Calculated properties

formula & space group & case & functional & result \\
\hline
HfTe$_{4}$W & - & 2D form, fixed WMoTe$_{4}$ cell & DFT-PBE & average distance from each atom to its closest neighbor 2.778 Å; vertical height h between the lowest and highest atoms 4.043 Å; mean distance between the hafnium site and the 6 closest atoms 2.861 Å \\
rutile GeO$_{2}$ & P4$_{2}$/mnm, tetragonal & +3% shear deformation between [110] and [001] & DFT-PBE & average distance from each atom to its closest neighbor 1.889 Å; d$_{min}$(O–first shell) 1.878 Å; maximum distance from O to its first-shell neighbors 1.950 Å \\
S$_{3}$Sb$_{2}$ & - & 2D form, uniaxial strain of +2% in the sheet plane, transverse to the shortest primitive vector, no Poisson relaxation & DFT-PBEsol & average distance from each atom to its closest neighbor 2.499 Å; vertical height h between the lowest and highest atoms 4.856 Å; d$_{min}$(Sb–first shell) 2.426 Å; maximum distance from Sb to its first-shell neighbors 2.887 Å \\
rhombohedral ordered Mg$_{0.5}$Cd$_{0.5}$Se & R3m, rhombohedral & (10$\bar{1}$0) biaxial strain, ε$_{∥}$ = +1%, ε$_{⊥}$ = 0 & DFT-PBE & average distance from each atom to its closest neighbor 2.636 Å; d$_{min}$(Se–first shell) 2.619 Å; maximum distance from Se to its first-shell neighbors 2.698 Å \\
rhombohedral Al$_{2}$As$_{3}$In$_{2}$P & R3m, rhombohedral & fixed In$_{2}$Ga$_{2}$PAs$_{3}$ cell & DFT (LDA) & average distance from each atom to its closest neighbor 2.465 Å; mean distance between the aluminum site and the 4 closest atoms 2.451 Å \\
orthorhombic O$_{2}$W & Cmc2$_{1}$, orthorhombic & fixed HfO$_{2}$ cell & DFT-PBEsol & average distance from each atom to its closest neighbor 2.197 Å; mean distance between the tungsten site and the 7 closest atoms 2.198 Å \\
hexagonal SbSe$_{4}$V & P$\bar{6}$m2, hexagonal & (0001) biaxial strain, ε$_{∥}$ = +2%, ε$_{⊥}$ = 0 & PBE+D3(BJ) & average distance from each atom to its closest neighbor 2.672 Å; d$_{min}$(Se–first shell) 2.556 Å; maximum distance from Se to its first-shell neighbors 2.789 Å \\
tetragonal O$_{6}$Pb$_{2}$TiZr & P4mm, tetragonal & (001) biaxial strain, ε$_{∥}$ = +2.4%, ε$_{⊥}$ = 0 & DFT-PBEsol & average distance from each atom to its closest neighbor 2.078 Å; d$_{min}$(Ti–first shell) 1.762 Å; maximum distance from Ti to its first-shell neighbors 1.762 Å \\
NbSe2 & - & sheet, +0.5% biaxial strain in its plane & DFT-PBE & average distance from each atom to its closest neighbor 2.619 Å; vertical height h between the lowest and highest atoms 3.346 Å; d$_{min}$(Se–first shell) 2.619 Å; maximum distance from Se to its first-shell neighbors 2.619 Å \\
marcasite FeTe2 & Pnnm & -3% uniaxial strain along [010], other dimensions held & DFT-PBE & average distance from each atom to its closest neighbor 2.506 Å; d$_{min}$(Te–first shell) 2.506 Å; maximum distance from Te to its first-shell neighbors 2.555 Å \\
cubic Br$_{3}$RbSn & Pm$\bar{3}$m, cubic & (111) biaxial strain, ε$_{∥}$ = +1%, ε$_{⊥}$ = 0 & DFT-PBE & average distance from each atom to its closest neighbor 3.202 Å; d$_{min}$(Rb–first shell) 4.171 Å; maximum distance from Rb to its first-shell neighbors 4.199 Å \\
trigonal GaIn$_{2}$P$_{3}$ & P3m1, trigonal & fixed In$_{2}$GaAs$_{3}$ cell & DFT-r2SCAN & average distance from each atom to its closest neighbor 2.541 Å; mean distance between the phosphorus site and the 4 closest atoms 2.586 Å \\